Simulation summary

rocksalt LiCl, (110)-oriented surface, 5.4 Å thick; PBE+D3; electron affinity: 1.4 eV